Calculated properties

Compound, Symmetry, System, Theory, Remark, Result, expt.
monoclinic AlGaIn2O6, Cm, -, DFT-r2SCAN, doubtful: two programs disagree under PBEsol, hole mass (harmonic mean over directions) 2.365 m_e, -
InGaN2, P3m1, -, DFT-PBE, doubtful: the gap is so narrow that the bands may be inverted, hole mass (harmonic mean over directions) 0.095 m_e, -
rhombohedral In3O6Sc, R3, "+1.6% biaxial strain in (0001), no Poisson relaxation", DFT-PBE, doubtful, hole mass (harmonic mean over directions) 2.175 m_e, -
rhombohedral Ga3In2N5, R3m, -, AM05, doubtful: the gap is so narrow that the bands may be inverted, hole mass (harmonic mean over directions) 0.177 m_e, -
zinc-blende InP, F-43m, +2.4% biaxial strain in the (001) plane, RPBE, -, hole mass (harmonic mean over directions) 0.111 m_e, unstrained InP (F-43m): hole mass = 0.6 m_e (300 K)
cubic BaHf2O6Sr, Fm-3m, -, DFT-PBEsol, doubtful, hole mass (harmonic mean over directions) 1.176 m_e, -
alpha-trisilicon tetranitride, -, "+2.4% biaxial strain in (10-10), no Poisson relaxation", RPBE, doubtful, hole mass (harmonic mean over directions) 1.458 m_e, -
trigonal CdTe2Zn, P3m1, under uniaxial strain of -1% in the [11-20] direction, DFT-r2SCAN, -, hole mass (harmonic mean over directions) 0.253 m_e, -
monoclinic InLuO8Ta2, P2, -1.5% isotropic strain within the (001) plane, DFT-PBEsol, -, "hole mass (harmonic mean over directions) 1.471 m_e; energy relative to the unstrained cell 5.316 meV/atom; mean in-plane stress, positive in tension -4.341 GPa", -
SnSi6Ge7, R3, -, vdW-DF2, -, hole mass (harmonic mean over directions) 0.125 m_e, -
1T-HfSe2, P-3m1, -, r²SCAN+rVV10, -, hole mass (harmonic mean over directions) 0.323 m_e, -
cubic AlBiO6Pb2, Fm-3m, -, LAK, doubtful: the gap is so narrow that the bands may be inverted, hole mass (harmonic mean over directions) 1.443 m_e, -
monoclinic Mo4S3Se2Te3, Pm, -, PBE+D3(BJ), -, hole mass (harmonic mean over directions) 1.403 m_e, -
trigonal InN3Sc2, P-3m1, under uniaxial strain of +1% in the [0001] direction, DFT (LDA), -, "hole mass (harmonic mean over directions) 0.395 m_e; energy relative to the unstrained cell 1.146 meV/atom; uniaxial stress, positive in tension 3.605 GPa", -
PbZrO3, Pm-3m, on the lattice of PbTiO3, DFT-PBEsol, -, hole mass (harmonic mean over directions) 0.374 m_e, -
rhombohedral N2NbRb, R-3m, -, DFT-r2SCAN, -, hole mass (harmonic mean over directions) 0.337 m_e, -
monoclinic GaIn3N6Sc2, Cm, "+2.4% biaxial strain in (001), no Poisson relaxation", DFT-PBEsol, -, "hole mass (harmonic mean over directions) 0.686 m_e; mean in-plane stress, positive in tension 9.511 GPa", -
monoclinic Ge4O16Si2SnZr, Cm, under uniaxial strain of -2.4% in the [001] direction, DFT-r2SCAN, -, "hole mass (harmonic mean over directions) 1.495 m_e; energy relative to the unstrained cell 5.933 meV/atom; uniaxial stress, positive in tension -7.682 GPa", -
rhombohedral C7Si6Ti, R3m, under uniaxial strain of -1.5% in the [0001] direction, GFN1-xTB (tight binding), -, "hole mass (harmonic mean over directions) 1.313 m_e; energy relative to the unstrained cell 2.720 meV/atom; uniaxial stress, positive in tension -5.156 GPa", -
ilmenite-type potassium metaantimonate, -, -, DFT-PBEsol, doubtful, hole mass (harmonic mean over directions) 3.771 m_e, -
MoS3SeW, -, sheet, DFT-r2SCAN, doubtful, hole mass (harmonic mean over directions) 2.663 m_e, -
rutile SnO2, P42/mnm, -1.6% biaxial strain in the (001) plane, DFT-PBE, -, "hole mass (harmonic mean over directions) 1.358 m_e; energy relative to the unstrained cell 5.451 meV/atom; mean in-plane stress, positive in tension -4.470 GPa", -
orthorhombic HfO8Sn3, Pmmm, under an applied pressure of 4.5 GPa, DFT-PBEsol, -, hole mass (harmonic mean over directions) 0.960 m_e, -
tetragonal sodium orthophosphate, I-42m, constrained to the Na3VO4 lattice, DFT-r2SCAN, doubtful, hole mass (harmonic mean over directions) 6.149 m_e, -